Computed values

Task: estimate the HISS result for a Sb_Si substitution at a Si dangling bond backed by two C and one N, near the interface of nitridated SiO2 on 4H-SiC(11-20) (d = 0.7 Å into 4H-SiC from interface 2) (remark: one site in one model; shallow levels aren't counted).
Answer: stable net charge throughout the forbidden gap of the 4H polytype of SiC 0.00 e